r2SCAN molecular dynamics run on Si(111) with one Si-H bond per outermost atom, of which 5.2 per nm² are converted to Si-Br, recoil ejection of SiBr from the surface, kick along the outward normal to the group SiBr as a whole, which has 3 Si-Si bonds to the surface and whose Si lies 2.23 Å below the highest atom, 1.15 nm² cell at 0 K, one trajectory after a recoil of 16.42 eV finished: force pulling the SiBr back (at 9.63 fs) = 3.19 eV/Å, force pulling the SiBr back (at 19.78 fs) = 4.51 eV/Å, force pulling the SiBr back (at 30.3 fs) = 4.01 eV/Å, force pulling the SiBr back (at 41.35 fs) = 2.55 eV/Å, force pulling the SiBr back (at 54.94 fs) = 2.04 eV/Å, force pulling the SiBr back (at 67.28 fs) = 2.03 eV/Å